| formula | case | functional | remark | minimum Si–Co bond length [Å] | length of the longest silicon–cobalt bond [Å] | smallest bonded Si–Si distance [Å] | upper end of the Si–Si bond-length range [Å] | surface–adsorbate Si–Al bond length [Å] |
|---|---|---|---|---|---|---|---|---|
| CoSi2(111) (bare, Si-Co-Si termination) | surface Si atom (bonded to 3 Co and 2 Si, and to Al of the adsorbate; level with the adsorbate-free surface's top heavy atom; one of 3 alike) beside reacted AlHMe2 (split into CH3Al (on Co and Si), H (on Co and Si) and CH3 (on Si)), adsorbate coverage of 0.91 per nm² | r²SCAN+rVV10 | other products may be lower | 2.18 | 2.27 | 2.51 | 2.58 | 2.57 |